dialuminum trisulfide [No. 12], -2% biaxial strain parallel to (001); DD-RSH-CAM; computed minimum direct band gap 4.205 eV; vs measured: unstrained Al2S3 (α, P61): band gap = 4.1 eV (300 K)